| Crystal | Space group | Theory | Result |
|---|---|---|---|
| GaSc₃N₄ | P4/mmm, No. 123 | GGA-PBE | density 4.837 g/cc; ⟨dNN⟩ 2.193 Å; lattice parameter a 3.169 Å; unit-cell edge length c 8.909 Å; Ga-site bond length averaged over the 6 nearest neighbours 2.222 Å |
| TaReS₂Te₂ | P6̄m2, No. 187 | PBE+D3(BJ) | density 9.018 g/cc; ⟨dNN⟩ 2.598 Å; lattice parameter a 3.373 Å; unit-cell edge length c 12.83 Å; Ta-site bond length averaged over the 6 nearest neighbours 2.784 Å |
| In₃GaN₄ | Cm, No. 8 | GGA-PBEsol | density 6.782 g/cc; ⟨dNN⟩ 2.049 Å; lattice parameter a 11.41 Å; cell parameter along the b axis 3.430 Å; unit-cell edge length c 5.971 Å; conventional-cell β 99.89 degrees |
| Cd₃PAs | Cmme, No. 67 | GGA-PBEsol | density 6.053 g/cc; ⟨dNN⟩ 2.673 Å; lattice parameter a 8.612 Å; cell parameter along the b axis 9.008 Å; unit-cell edge length c 6.268 Å; avg. 1NN shell distance (Cd site) 2.809 Å |